Q: What does DFT (PBEsol) give for tetragonal P42/nmc HfO₂ with In substituting 6.25% of the cation sites and charge-compensating vacancies on 1.56% of the O sites (clamped to the polar phase's (111) plane at 0% biaxial strain, in its own lowest orientation, one quasi-random Hf30In2O63 cell) (remark: the same calculation in r2SCAN+rVV10 missed its lab check; the tetragonal cell is distorted, and is tetragonal only on average)?
A: The mean strain-clamped static permittivity, electronic plus ionic is 30.8, the out-of-plane static dielectric constant (constant strain, fourfold axis ~55° from the surface normal) is 32.3, the smallest principal value of εr^S (static) is 20.2, the median principal value of the static relative permittivity tensor, constant strain is 34.0 and the largest principal static relative permittivity ε^S is 38.2.

Task: estimate the DFT (r2SCAN) result for low-density amorphous InGaZnO₄ (mass density 5.53 g/cm³) containing an O_i defect (at a site where it rests at charge 0 as a peroxide ion, with O bonded to Ga at 1.87 Å, Zn at 1.95 Å, and O bonded to Zn at 1.96 Å, Zn at 2.19 Å) (remark: a learned potential made the glass; not checked against measurements, and a related check on crystals missed; a single hole may be bound too weakly; one site in one model).
Answer: transition level ε(−1/−2) measured down from the CBM 0.65 eV and transition level ε(−1/−2) measured from the VBM 0.84 eV

Q: What does ωB97M-V//ωB97X-D3(BJ) give for the reactant-side complex on the gas-phase pathway from HfCl₄ + Si(NH₂)(OSiH₃)₃ to Hf(NHSi(OSiH₃)₃)Cl₃ + HCl (singlet; second reactant: a molecular model of an amino group on oxide; surface modeled: silicon oxynitride) (remark: not checked against measurements)?
A: The H(298 K) − ΣH(free reactants, 298 K) is -127.3 kJ/mol.

Q: What does r²SCAN with HSE06 band edges give for the Hf_Zn defect in wurtzite ZnO (in the growth that favours it most, with chemical potentials relative to the elements of -4.84 eV for Hf and 0 eV for Zn) (remark: not checked against measurements)?
A: The formation energy at the VBM for charge state +2 is -3.29 eV and the E_form (EF at midgap) is -0.75 eV.

Task: estimate the HSE06 on r²SCAN geometries result for an O atom (bonded to 1 In, 1 Ga and 1 Zn; 2.80 Å from the defect) at an O vacancy holding one H (charge +1; as H on metal; the missing O was bonded to 2 In, 1 Ga and 1 Zn; nearest metals Ga at 1.8 Å, In at 2.1 Å, Zn at 2.5 Å, In at 2.5 Å and In at 3.6 Å) in amorphous multicomponent oxide with In, Ga and Zn cations in a mole ratio of 2:3:1 (remark: such values missed their lab check; a learned potential made the glass).
Answer: ¹⁷O C_Q 5.26 MHz

Task: estimate the DFT (r2SCAN) result for C at the Σ7 (321)/[1̄11] symmetric tilt GB in bcc W (most stable interstitial site, one solute atom per 0.94 nm²) (remark: this method missed its lab check).
Answer: energy of the segregated solute minus that of the solute on an interstitial site in bulk W -2.29 eV

Q: What does DFT (PBEsol) give for a 4-atom Al cluster on Pt(111) (lowest form found, unreacted with the surface) (remark: the same calculation in r2SCAN+rVV10 missed its lab check; a larger cell may hold a lower, longer shape; rests on an intact structure that is metastable against reacting with the surface)?
A: The binding energy per atom relative to isolated adatoms (positive = bound) is -0.09 eV, the adatom detachment energy (one atom, final state an isolated adatom) is -0.17 eV, the energy per atom relative to the bulk metal is -1.28 eV, the Eb/n relative to isolated gas-phase atoms (positive = bound) is 5.09 eV and the fragmentation energy into adsorbed clusters of 2 and 2 atoms is -0.17 eV.

Q: What does r²SCAN+rVV10 give for the reaction B-N + H2 → B-H + H-N of one molecule with one B-N bond in amorphous sp²-bonded BN (at one 1.48 Å bond picked for a low transition state, with the attacked B bonded to 3 N, and the leaving N to 3 B at angles of 102° and 143° to the bond, in the product) (remark: the glass is a bond-switching model; other bonds change too)?
A: The distance between the attacked B and the leaving N is 3.22 Å, the distance from the molecule-derived attacking H to the attacked B site is 1.19 Å, the distance of the transferred hydrogen from the incoming molecule's attacking hydrogen is 2.73 Å and the r(leaving N···transferred H) is 1.01 Å.

Q: What does RPBE//rev-vdW-DF2 give for the reaction Si2H6* → SiH3SiH2* + H* on Mo(110) precovered with 8.0 O per nm² (1.12 nm² cell) (remark: the layer rearranges into a higher form than its reference, and a lower one may exist; an adsorbate has partly split)?
A: The reverse reaction barrier with respect to separately adsorbed products is 0.31 eV.

Q: What does ωB97M-V/SMD//B3LYP-D4 with 12 explicit outer waters give for the aqueous equilibrium C7H5NO4 ⇌ C7H4NO4⁻ + H⁺ (ligand, in any protonation state: dipicolinate) (remark: the method's mean absolute error on like measurements is 1.1 log units)?
A: The pKa (25 °C) is 0.6 and the standard Gibbs energy of reaction (ΔrG°) at 25 °C is 3.3 kJ/mol.

Q: What does ωB97M-V without VV10//ωB97X-D3(BJ) give for gaseous TiHF2 (name: difluorohydridotitanium)?
A: The μ_tot is 1.19 D.

Task: estimate the PBEsol on HSE06 geometries result for Fᵢ–Oᵢ in diamond cubic Si in Fd3̄m, no. 227 (charge 0, spin 1/2, about Cs symmetry, nucleus: Si with 3 Si at 2.31 to 2.33 Å and 1 F at 2.40 Å, with the most spin) (remark: this charge is never the stable one; the isotropic part lacks core polarization).
Answer: A_iso(²⁹Si) -98.1 MHz and silicon-29 dipolar hyperfine coupling constant (A∥ − A_iso)/2 -30.1 MHz

Q: What does DFT (r2SCAN) give for C_O–Hᵢ in α-quartz SiO₂ (charge 0, C1 symmetry, atom: the defect's C, with 1 H and 2 Si as neighbours)?
A: The largest wavenumber from the one-atom partial Hessian (rest of the lattice frozen) is 1018 cm⁻¹, the middle principal Einstein frequency of the atom with the rest of the lattice held fixed is 974 cm⁻¹ and the Einstein wavenumber along the softest principal axis (all other atoms fixed) is 408 cm⁻¹.

Q: What does scalar-relativistic MP2 give for a homonuclear pair of neutral manganese atoms in isolation (lowest electronic state found, relative to the separate atoms) (remark: not checked against measurements; far from CCSD(T), as second order isn't enough)?
A: The interaction energy ΔE_int at 1 Å is 47.24 eV, the interaction energy ΔE_int at 1.1 Å is 20.99 eV, the interaction energy ΔE_int at 1.2 Å is 4.159 eV, the interaction energy ΔE_int at 1.3 Å is -7.070 eV, the interaction energy ΔE_int at 1.4 Å is -14.27 eV and the interaction energy ΔE_int at 1.5 Å is -20.33 eV.

Q: What does ωB97M-V//ωB97X-D3(BJ) give for the gas-phase dissociation Ti(SiH3)(OMe)3 → Ti(SiH3)(OMe)2 + OCH3 (remark: not checked against measurements)?
A: The D_0 is 4.19 eV.

Task: estimate the scalar-relativistic r²SCAN result for the isolated neutral Si–Cd diatomic system (lowest electronic state found, relative to the separate atoms) (remark: not checked against measurements).
Answer: interaction energy ΔE_int at 1.8 Å 2.980 eV, interaction energy ΔE_int at 2 Å 0.523 eV, interaction energy ΔE_int at 2.2 Å -0.544 eV and interaction energy ΔE_int at 2.4 Å -0.910 eV

Task: estimate the B2GP-PLYP-D3(BJ)//ωB97X-D3(BJ) result for gaseous CoF(CO)3⁺ (quartet, cation of: tricarbonylfluorocobalt) (remark: a ground state's spin is unsure).
Answer: electronic energy of the S = 1/2 state relative to the S = 3/2 state 0.29 eV

Q: What does B2GP-PLYP-D3(BJ)//ωB97X-D3(BJ) give for gaseous MoBr(CO)4 (name: bromotetracarbonylmolybdenum) (remark: not checked against measurements; a ground state's spin is unsure)?
A: The adiabatic ionization energy (AIE) is 7.94 eV.

Q: What does LAK + Landauer transport give for the asymmetric 54.0° grain boundary (-2 -11 8)/(-4 -1 2) (Σ63) in L12 Al3Sc (remark: the same calculation in r2SCAN missed its lab check on pure metals' clean boundaries)?
A: The RA is 1.94 fΩ m², the mean electron reflectivity seen from the (2̄ 1̄1 8) grain is 52.1 %, the mean electron reflectivity seen from the (4̄ 1̄ 2) grain is 52.7 % and the areal Landauer conductance is 0.2694 ×10¹⁵ S/m².

Task: estimate the LAK on r²SCAN geometries result for the nearest metal to an H on metal at an O vacancy holding two H (charge 0) in amorphous In-Zn oxide (In:Zn = 1:3) (remark: such values missed their lab check; a learned potential made the glass; some sites include a lasting rearrangement of the glass).
Answer: mean abs(C_Q) of ⁶⁷Zn for 7 sites with Zn as that atom 20.1 MHz, smallest absolute ⁶⁷Zn NQCC (C_Q) of 7 sites with Zn in that position 14.4 MHz, greatest magnitude of C_Q = e²qQ/h for ⁶⁷Zn among 7 sites where the species is Zn 31.0 MHz and variability (1 SD) in the magnitude of the ⁶⁷Zn QCC (C_Q) across 7 Zn-occupied sites 5.3 MHz

Task: estimate the scalar-relativistic CCSD(T) result for the isolated neutral Si–Tc diatomic system (lowest electronic state found, relative to the separate atoms) (remark: not checked against measurements).
Answer: interaction energy ΔE_int at 0.2 Å 10938.4 eV, interaction energy ΔE_int at 0.25 Å 6699.2 eV, interaction energy ΔE_int at 0.3 Å 4384.1 eV, interaction energy ΔE_int at 0.35 Å 3041.3 eV, interaction energy ΔE_int at 0.4 Å 2188.4 eV and interaction energy ΔE_int at 0.45 Å 1571.4 eV

Q: What does B2GP-PLYP-D3(BJ)//ωB97X-D3(BJ) give for the dissociative attachment process e + ReO₂F₂ → O + ReOF₂⁻ in the gas phase (remark: not checked against measurements; a ground state's spin is unsure)?
A: The minimum energy thermochemically required for the reaction at 0 K is 4.28 eV.

Q: What does PBEsol + a Boltzmann size-effect model give for NiAs-type CuSn (averaged over orientations, single crystal with fully diffuse surfaces) (remark: not checked against measurements; its bulk resistivity comes from a calculation that missed its lab check)?
A: The thin-film resistivity at 295 K and 5 nm thickness is 13.6 μΩ·cm, the thin-film resistivity at 295 K and 10 nm thickness is 9.72 μΩ·cm, the thin-film resistivity at 295 K and 20 nm thickness is 7.57 μΩ·cm and the thin-film resistivity at 295 K and 50 nm thickness is 6.22 μΩ·cm.

Q: What does scalar-relativistic CCSD(T) give for the isolated neutral Ni–Tl diatomic system (lowest electronic state found, relative to the separate atoms) (remark: not checked against measurements; lacks spin-orbit coupling, which matters here; less sure, as one determinant describes the pair poorly)?
A: The interaction energy ΔE_int at 1.5 Å is 19.62 eV.